{"compound": "CaCdF4", "space_group": "R-3m", "method": "DFT-PBE", "lattice constant a [angstrom]": 3.887, "length of lattice vector c [angstrom]": 19.12}
{"compound": "sodium lithium silver sulfide Na₆LiAgS₄", "space_group": "P1̄", "method": "DFT-PBEsol", "lattice constant a [angstrom]": 6.381, "unit cell dimension b [angstrom]": 6.795, "length of lattice vector c [angstrom]": 7.797}
{"compound": "Al6N5P", "space_group": "P3m1", "method": "DFT-PBEsol", "lattice constant a [angstrom]": 3.203, "length of lattice vector c [angstrom]": 15.86}
{"compound": "gallium arsenide GaAs", "system": "germanium at the arsenic position, 1 in 16", "method": "DFT-PBE", "lattice constant a [angstrom]": 5.746, "average distance from the dopant site to its 4 nearest neighbors [angstrom]": 2.451, "lattice volume change on a per-atom basis [%]": 0.100}